DFT results

Within PBE+D3(BJ), a sheet of orthorhombic Bi₂S₃ (2 layers thick) is found to have an orientationally averaged effective hole mass (harmonic average) of 3.910 m_0.